{"compound": "Cs2RbAlSb2", "space_group": "Ibam, #72", "method": "r²SCAN+rVV10", "elastic constant (C44) [GPa]": 5.2, "elastic constant (C55) [GPa]": 11.6, "elastic constant (C66) [GPa]": 4.7}